First-principles data

With LAK on r2SCAN geometries, we obtain for In-substituted ZnO (P63mc, Zn-site dopant fraction 6.25%, dopant concentration 2.6×10²¹ cm⁻³) (periodically repeated neutral dopants, lattice constants fixed at the undoped r2SCAN values, no SOC) (remark: the same calculation in HSE06 missed its lab check) a calculated change in the band gap (undoped host with as many electrons in jellium) of -0.026 eV, a rise of the absorption edge (undoped host with as many electrons in jellium) of 1.948 eV, an optical effective mass (undoped host with as many electrons in jellium) of 0.579 m_e and a unscreened plasma energy (undoped host with as many electrons in jellium) of 2.51 eV.